Simulation summary

formula; symmetry; functional; electrons per atom (filled shells, Ag 4d); band centre from the Fermi level (filled shells, Ag 4d) [eV]; electrons per atom (filled shells, Au 5d); band centre from the Fermi level (filled shells, Au 5d) [eV]
rhombohedral Ca3Ag3Au; R-3; r²SCAN; 9.9; -5.02; 9.8; -4.84